Compound & Space group & Method & Result \\
\hline
K$_6$O & P$\bar{3}$m1 & DFT-r2SCAN & width of the hyperbolic range of photon energy 0.00 eV; chroma C* 48; lightness L* 88; redness a* -4; yellowness b* 48; least plasma energy over polarisations 1.80 eV \\
Sn$_3$Sr$_7$O$_2$ & Cmmm & DFT-r2SCAN & width of the hyperbolic range of photon energy 0.02 eV; chroma C* 5; lightness L* 67; redness a* -2; yellowness b* 5; least plasma energy over polarisations 1.29 eV \\
tantalum trisulphide (TaS$_3$) & P$\bar{1}$ & DFT-r2SCAN & width of the hyperbolic range of photon energy 0.00 eV; chroma C* 2; lightness L* 64; redness a* -1; yellowness b* -1; share of sunlight that a flat surface absorbs 69 % \\
pentacopper silicide (Cu$_5$Si) & P$\bar{6}$2m & DFT-r2SCAN & width of the hyperbolic range of photon energy 0.00 eV; chroma C* 16; lightness L* 84; redness a* -1; yellowness b* 16; least plasma energy over polarisations 6.76 eV \\
L12 SnMg$_3$ & - & DFT-r2SCAN & width of the hyperbolic range of photon energy 0.00 eV; chroma C* 5; lightness L* 90; redness a* -5; yellowness b* 1; least plasma energy over polarisations 6.91 eV \\
CaNa$_3$Si$_8$ & P$\bar{4}$m2 & DFT-r2SCAN & width of the hyperbolic range of photon energy 0.00 eV; chroma C* 13; lightness L* 65; redness a* 13; yellowness b* 3; least plasma energy over polarisations 2.64 eV \\
Dy4MgRu & F-43m & DFT-r2SCAN & width of the hyperbolic range of photon energy 0.00 eV; chroma C* 3; lightness L* 80; redness a* -3; yellowness b* -1; least plasma energy over polarisations 1.06 eV \\
Au$_5$PdK$_4$ & C2/m & DFT-r2SCAN & width of the hyperbolic range of photon energy 0.15 eV; chroma C* 6; lightness L* 75; redness a* -1; yellowness b* 6; least plasma energy over polarisations 2.06 eV \\